Calculations on TmZrSb (space group I4/mmm) with DFT (r2SCAN) yield a 450 nm reflectance of 42 %, a 550 nm reflectance of 42 %, a 633 nm reflectance of 42 % and a 650 nm reflectance of 42 %.
Calculations on Tb7NiI12 (space group R-3) with r2SCAN+rVV10 shifted to the HSE06 gap (remark: 4f levels left out) yield a calculated blueshift of the absorption onset from the bandgap of 0.23 eV, a photon energy at which the direct absorption coefficient reaches 10 μm⁻¹ of 0.81 eV, a direct contribution to the absorption coefficient at 589 nm of 8.5 per μm and an ideal solar cell efficiency for a 0.5 μm thick absorber with direct absorption only of 4.5 %.
Calculations on CaMgPBr (space group R3̄m) with r2SCAN+rVV10 yield a magnitude of CQ(Mg) of 1.63 MHz, a position of the highest-frequency peak in the magnesium NQR spectrum of 0.490 MHz, a phosphorus electric field gradient (Vzz) of 0.105 ×10²¹ V/m², an asymmetry parameter of the electric field gradient at P of 0.00, a bromine electric field gradient (Vzz) of -1.39 ×10²¹ V/m² and an asymmetry parameter of the electric field gradient at Br of 0.00.
With r2SCAN+rVV10, we obtain for C₁₀H₁₂La₂O₁₆ (space group P2₁/c) a hole effective mass at 5° from the a* axis of 4.2 m_0, a mh* along b of 17 m_0 and an effective mass of holes at 5° to the c-axis of 37 m_0.
With DFT (r2SCAN), we obtain for Ta5VIr2 (space group P-4m2) a vanadium electric field gradient (Vzz) of -1.61 ×10²¹ V/m², an asymmetry parameter of the electric field gradient at V of 0.00, a magnitude of CQ(V) of 2.03 MHz and a position of the highest-frequency peak in the vanadium NQR spectrum of 0.434 MHz.
With DFT (r2SCAN), we obtain for Cu2TiSn (space group P4/mmm) an absorption cross section per unit volume of a small sphere in water from 400 to 700 nm of 13 μm²/μm³ and an absorption cross section per unit volume of a small sphere in water from 700 to 1350 nm of 6.6 μm²/μm³.
With DFT (r2SCAN), we obtain for CaAuGa₅ (space group P4/mmm) a cell volume per atom of 19.4 Å^3/atom.
Calculations on Sc₄BiP₃ (space group P6₃/mmc) with DFT (r2SCAN) yield a cell volume per atom of 20.6 Å^3/atom.
With DFT (r2SCAN), we obtain for Co₅Zn₂AlB₂ (space group P4/mbm) a Re(ε) at 633 nm of -1.4 and an imaginary dielectric function ε2(633 nm) of 17.
With DFT (r2SCAN), we obtain for Hf₂FeAl₃ (space group R3̄m) an absorption cross section per unit volume of a small sphere in water from 400 to 700 nm of 15 μm²/μm³ and an absorption cross section per unit volume of a small sphere in water from 700 to 1350 nm of 5.5 μm²/μm³.
Calculations on LaSbO₄ (lanthanum orthoantimonate) (space group P2₁/c) with DFT (r2SCAN) yield a G-modulus of 45.1 GPa, a Young's modulus E of 114 GPa, a Poisson's ratio (μ) of 0.27, a mass density of 6.06 g/cm3, a hydrostatic bulk modulus of 67.1 GPa and a universal anisotropy index A^U of 1.4.
Calculations on Ba₃Pt₂ScO₉ (space group P3̄m1) with DFT (r2SCAN) yield a DOS at the Fermi level of 0.56 per eV per atom.
With DFT (r2SCAN), we obtain for Co₃SnTe₅ (space group P2/m) a cell volume per atom of 21.5 Å^3/atom.
With DFT (r2SCAN), we obtain for Sr₃Zn₂Al₇ (space group R3̄m) a zinc electric field gradient (Vzz) of -3.59 ×10²¹ V/m², an asymmetry parameter of the electric field gradient at Zn of 0.00, a magnitude of CQ(Zn) of 10.6 MHz and a position of the highest-frequency peak in the zinc NQR spectrum of 3.17 MHz.
Calculations on Cs₂SrBr₃Cl (space group Immm) with r2SCAN+rVV10 yield a conduction-band effective mass of 0.40 m_0.
With r2SCAN+rVV10, we obtain for C₁₇H₁₂FNO₃ (space group P2₁) a minimum C–H interatomic distance of 1.08 Å, a minimum C–O interatomic distance of 1.20 Å, a minimum C–N interatomic distance of 1.32 Å, a minimum C–F interatomic distance of 1.35 Å and a smallest carbon–carbon separation d_min of 1.36 Å.
With DFT (r2SCAN), we obtain for Ni2GeTe (space group Pmmn) an avg. Bader charge (Ni) of -0.06 e, an avg. Bader charge (Ge) of 0.18 e and an avg. Bader charge (Te) of -0.06 e.
Calculations on C₁₃H₁₀N₂O₄ (space group P1̄) with r2SCAN+rVV10 yield a stiffness matrix element C44 of 8.5 GPa, a stiffness matrix element C55 of 5.1 GPa, a stiffness matrix element C66 of 3.3 GPa, a stiffness matrix element C14 of 1.2 GPa, a stiffness matrix element C15 of 1.3 GPa and a stiffness matrix element C16 of 0.7 GPa.
Calculations on Na₂TlYI₆ (space group R3) with r2SCAN+rVV10 yield an avg. Bader charge (Na) of 0.87 e, an avg. Bader charge (Tl) of 0.61 e, an avg. Bader charge (Y) of 1.99 e and an avg. Bader charge (I) of -0.72 e.
With DFT (r2SCAN), we obtain for leningradite (PbCu₃V₂O₈Cl₂) a minimum V–O interatomic distance of 1.69 Å, a minimum Cu–O interatomic distance of 1.93 Å, a minimum Pb–O interatomic distance of 2.62 Å and a minimum Cu–Cl interatomic distance of 2.79 Å.
With r2SCAN+rVV10, we obtain for In₂TiTa₂Se₆ (space group C2/m) an In 5s projected DOS at the Fermi level (states/eV per In atom) of 0.070, an In 5p projected DOS at the Fermi level (states/eV per In atom) of 0.25, a Ti 3d projected DOS at the Fermi level (states/eV per Ti atom) of 1.11, a Ta 5d projected DOS at the Fermi level (states/eV per Ta atom) of 0.56 and a Se 4p projected DOS at the Fermi level (states/eV per Se atom) of 0.083.
With r2SCAN+rVV10, we obtain for KSrInBr₆ (space group P3̄1c) a K 3p electron count per atom (filled states) of 6.0, a DOS-weighted average of E − E_VBM over occupied K 3p states of -11.67 eV, an In 5s electron count per atom (filled states) of 0.9, a DOS-weighted average of E − E_VBM over occupied In 5s states of -5.30 eV, an In 5p electron count per atom (filled states) of 1.5 and a Br 4p electron count per atom (filled states) of 5.6.
Calculations on SrY2Ir9 (space group R-3m) with DFT (r2SCAN) yield an absorptive part of the interband relative permittivity at 0.5 eV of 112, an absorptive part of the interband relative permittivity at 0.75 eV of 62, an absorptive part of the interband relative permittivity at 1 eV of 53, an absorptive part of the interband relative permittivity at 1.25 eV of 41, an absorptive part of the interband relative permittivity at 1.5 eV of 41 and an absorptive part of the interband relative permittivity at 2 eV of 31.
Calculations on Al(OH)₂I·2H₂O (space group C2/c) with hybrid DFT (HSE06) yield a calculated electronic band gap of 5.53 eV.